DFT results

## Hf3SnZr2 [Pmm2], Na incorporated on the Zr sublattice (site 3 of 3), on 1 of 8 sublattice sites
DFT-PBEsol results
electronic density of states near the Fermi level (within about 0.4 eV): 0.948 states/eV per atom

## monostrontium ruthenate (SrRuO3) [I4/mcm]
DFT-PBE results
electronic density of states near the Fermi level (within about 0.4 eV): 0.516 states/eV per atom
DOS spin polarization near EF: -25.78 %
maximum local spin moment: 1.270 μB
measured: SrRuO3 (perovskite, Pnma): ordered moment 1.4 μB (for Ru, neutron diffraction)